Computed values

Calculations on Hf3SSe5 (space group P31m) with MACE-MPA-0+D3(BJ) (machine-learned potential) yield a ΔHf of -1.4 eV/atom.

Calculations on rock salt CeN (+1% biaxial strain parallel to (111), zero out-of-plane strain) with DFT (PBEsol) yield a density of electronic states g(E) within roughly 0.2 eV on either side of the Fermi level of 1.303 states/eV per atom, a Fermi-surface average of vF of 2.198 10⁵ m/s, an energy difference ΔE with respect to the unstrained lattice of 3.383 meV/atom and a mean in-plane stress σ∥ (positive = tensile) of 3.684 GPa.

With hybrid DFT (HSE06), we obtain for Ga2Al4N3P3 (space group P3m1) a ΔHf of -0.6 eV/atom.

With DFT (PBEsol), we obtain for RbAsBr4 (space group C2) an effective mass of electrons of 0.70 m₀.